First-principles data

Al₃LiNa₆Ge₂O₁₂ [Pc], (110) surface plane by r²SCAN (remark: perhaps lowered by a distortion) → E_surf 1.19 J/m2
Au₈Sc₇LaGe₈ [P3m1], (20-21) surface plane by r²SCAN → E_surf 1.25 J/m2
TaCa₂N₃ [Cmc2₁], (100) surface plane by r²SCAN → E_surf 0.91 J/m2
VRu₂Ge [Fm-3m], (110) surface plane by r²SCAN+rVV10 → E_surf 2.28 J/m2
Sr5Ge3 [P4/ncc], (112) surface by r²SCAN → E_surf 0.62 J/m2
Ge₃SiO₈ [P2₁/c], (111) surface plane by r²SCAN → E_surf 1.18 J/m2
CrSi₁₁O₂₅ [P1], (010) surface plane, spin-restricted by r²SCAN → E_surf 0.90 J/m2
Nb₂B [I4/mcm], (211) surface plane by r²SCAN → E_surf 2.87 J/m2
Nd₃CaNaGeS₄ [Cm], (010) surface plane by r²SCAN → E_surf 0.57 J/m2
α-germanium(II) selenide, (201) surface plane by r²SCAN+rVV10 → E_surf 0.34 J/m2
Ta₂Hf₃Si₃N [P6₃/mcm], (10-11) surface plane by r²SCAN → E_surf 2.42 J/m2
Ag3HgAl2 [P-6m2], (20-21) surface by r²SCAN → E_surf 0.71 J/m2
Be₂MgS₃ [Cmc2₁], (310) surface plane by r²SCAN+rVV10 → E_surf 0.72 J/m2
Ag₂RaGeS₄ [P3₁21], (0001) surface plane by r²SCAN+rVV10 → E_surf 0.60 J/m2
arsenious sulfide [I2₁3], (301) surface plane by r²SCAN+rVV10 (remark: may be polar) → E_surf 0.25 J/m2
Ta₃P [I-42m], (001) surface plane by r²SCAN+rVV10 → E_surf 2.81 J/m2